Computed values

At the ωB97M-V/C-PCM//B3LYP-D4 level, WO2(OH)–OWO2OH + H3O⁺(aq) (W–O acid hydrolysis, WO3 cluster model) (2 additional explicit water molecules, 1 M etchant, hydrolysis) (remark: this method missed its lab check; in ωB97M-V/SMD it lies below a neighboring minimum, so is no barrier from that side; includes the metal's uptake of water; the metal may hold too few waters; forms with a further bridge, which can be much lower, were left out) shows a Gibbs free energy of activation for W–O bond cleavage at 25 °C relative to the separated reactants of -1.8 kJ/mol.